Calculated properties

We ran DFT-PBEsol on CdZnTe2 (space group P-4m2) and found that its crystallographic density Dx is 5.803 g/cc, its nearest-neighbor distance averaged over all atoms is 2.685 angstrom, its length of lattice vector a is 4.426 angstrom, its lattice constant c is 6.324 angstrom and its average nearest-neighbor distance at the 4-coordinate Te site is 2.722 angstrom.